AgRb₅O₂Te [#123] by GAM -> ΔEf -0.8 eV/atom
AgSr₂LiSb₂ [#187] by PBEsol -> ΔEf -0.9 eV/atom
GaP by RPA@r2SCAN -> ΔEf -0.5 eV/atom [experimental value: formation enthalpy = -100.2 kJ/mol (zincblende, 298 K)]
Ge₄S₂SeTe [#160] by HSE06 (remark: doubtful: it includes the strain energy of another functional's geometry) -> ΔEf -0.1 eV/atom
Na₃PS₄ [#31] by PBEsol -> ΔEf -0.9 eV/atom
BaSr₃O₄ [#221] by r²SCAN -> ΔEf -2.9 eV/atom
CaMg2NSb [P4/mmm] by PBEsol -> ΔEf -0.8 eV/atom
Zn₂Hg₄S₃Se₃ [#156] by PBEsol -> ΔEf -0.3 eV/atom
RhMoNb₆ [#65] by HSE06 -> ΔEf -0.2 eV/atom
BiNaSe₂ [#166] by PBEsol -> ΔEf -0.7 eV/atom
AlIn₃P₃As [#38] by HSE06 -> ΔEf -0.4 eV/atom
PbHgAu₂Te₄ [#121] by MACE-MPA-0 (machine-learned potential) -> ΔEf -0.1 eV/atom